Computed values

hydroxylated wurtzite ZnO(0001) (5.6 bridging OH/nm²), surface O atom (bonded to Zn, and to C of the adsorbate; accepting an H bond from O; 0.7 Å above the adsorbate-free surface's top heavy atom) beside intact adsorbed Mo(CO)6, at a coverage of 0.92/nm² / r²SCAN+rVV10 (remark: the slab has an unscreened polarization field; a bond of the surface opens) / bond length O-Zn 2.01 Å / bond length O-C (to the adsorbate) 1.28 Å / hydrogen-bond length from H to its acceptor (accepted from O) 1.93 Å